DFT results

Nb5Ba2O9 (space group P4/mmm) / BEEF-vdW / mean density of states in a window of roughly ±0.4 eV centred on EF 0.202 states/eV per atom
NbBSe (space group R-3m), neutral B monovacancy, simulation box of 24 atoms / LAK / mean density of states in a window of roughly ±0.4 eV centred on EF 0.270 states/eV per atom
AlAg4Mg3 (space group I4/mmm), substitutional Au impurity at the Mg site (14-fold site), 6.67% Au doping / PBEsol / mean density of states in a window of roughly ±0.4 eV centred on EF 0.247 states/eV per atom
Ca3WN3 (space group P63/m) / HSE06 / mean density of states in a window of roughly ±0.4 eV centred on EF 0.312 states/eV per atom
Cr2Mo (space group Fd-3m), substitutional Co impurity at the Cr site, 1-in-16 replacement / r²SCAN-L / mean density of states in a window of roughly ±0.4 eV centred on EF 1.337 states/eV per atom
Ru2NbTa3 (space group Amm2) / optB86b-vdW (remark: doubtful: the average over energy may be far from the value at the Fermi level itself, and can even change the other way) / mean density of states in a window of roughly ±0.4 eV centred on EF 0.834 states/eV per atom
ZnAuGe (space group F-43m), substitutional Ni impurity at the Zn site, 1-in-8 replacement / PBEsol / mean density of states in a window of roughly ±0.4 eV centred on EF 0.350 states/eV per atom
SnZr4Se5Te5 (space group P3m1), substitutional As impurity at the Te site (site 5 of 5), 1-in-15 replacement / r²SCAN / mean density of states in a window of roughly ±0.4 eV centred on EF 0.226 states/eV per atom
TiZrHf2N4 (space group P4mm), substitutional C impurity at the N site (next to 1 Hf, 1 Ti and 4 Zr), 1-in-16 replacement / r²SCAN / mean density of states in a window of roughly ±0.4 eV centred on EF 0.342 states/eV per atom
PtRhSr6 (space group P-31c) / HLE17 / mean density of states in a window of roughly ±0.4 eV centred on EF 0.654 states/eV per atom
CuCo2MnN (space group P2/m), substitutional Cd impurity at the Cu site, 1-in-6 replacement / HSE06 / mean density of states in a window of roughly ±0.4 eV centred on EF 0.187 states/eV per atom / spin polarization near EF -51.29 % / net spin magnetic moment per cell 43.2 μB / largest on-site spin moment 3.600 μB
Ta10Ge5Si (space group F222), neutral Ge vacancy (10-fold site), 32-atom cell / r²SCAN+SOC / mean density of states in a window of roughly ±0.4 eV centred on EF 0.295 states/eV per atom
GaPt2Mg (space group P4/mmm), substitutional Ag impurity at the Pt site, 1-in-16 replacement / HSEsol / mean density of states in a window of roughly ±0.4 eV centred on EF 0.215 states/eV per atom
MoFe3Si2 (space group P4/mmm) / AM05 / mean density of states in a window of roughly ±0.4 eV centred on EF 0.655 states/eV per atom
Ir2Ru3Sc6 (space group Immm) / PBEsol / mean density of states in a window of roughly ±0.4 eV centred on EF 0.569 states/eV per atom / modulus of rigidity (Hill average) 50.17 GPa / Hill-averaged Young's modulus 134.2 GPa / largest normal-mode wavenumber at the simulation cell's Brillouin-zone center 296.1 1/cm / energy relative to the composition-weighted average of Sc6Ir5 and Sc6Ru5 in their Immm forms 2.172 meV/atom / VRH Poisson's ratio 0.338
Co3Ti5 (space group P6_3/mcm), neutral interstitial Ti, simulation box of 32 atoms / r²SCAN / mean density of states in a window of roughly ±0.4 eV centred on EF 0.887 states/eV per atom
Cu3Ni2Ba (space group Cmcm), neutral Ba monovacancy, simulation box of 24 atoms / r²SCAN (remark: doubtful: the average over energy may be far from the value at the Fermi level itself, and can even change the other way) / mean density of states in a window of roughly ±0.4 eV centred on EF 0.774 states/eV per atom
Pd10ScLaGe4 (space group C2/m) / TM / mean density of states in a window of roughly ±0.4 eV centred on EF 0.469 states/eV per atom
SnAuSc (space group P-62m) / PBEsol / mean density of states in a window of roughly ±0.4 eV centred on EF 0.623 states/eV per atom
Co2RhMgC (space group P4/mmm), neutral Mg antisite on the Rh site, simulation box of 30 atoms / HSE06 (remark: doubtful: the run may have ended in a false, metastable or unconverged electronic or spin state) / mean density of states in a window of roughly ±0.4 eV centred on EF 0.236 states/eV per atom / spin polarization near EF 5.77 % / net spin magnetic moment per cell 16.51 μB / largest on-site spin moment 1.677 μB
Li2PdSb (space group F-43m), neutral Sb vacancy, 32-atom cell / mBEEF / mean density of states in a window of roughly ±0.4 eV centred on EF 0.313 states/eV per atom
cubic perovskite MoBaO3 (space group Pm-3m), substitutional K impurity at the Ba site, 25% K doping / MVS / mean density of states in a window of roughly ±0.4 eV centred on EF 0.365 states/eV per atom
Sn3Yb5 (space group I4/mcm) / HSEsol / mean density of states in a window of roughly ±0.4 eV centred on EF 0.617 states/eV per atom
Pt3V (space group P6_3/mmc), substitutional Au impurity at the Pt site, 1-in-18 replacement / HISS (remark: doubtful: the cells may be in different spin or electronic states, so their differences needn't come from the stated change) / mean density of states in a window of roughly ±0.4 eV centred on EF 0.459 states/eV per atom / spin polarization near EF 26.00 % / net spin magnetic moment per cell 9.437 μB / largest on-site spin moment 1.958 μB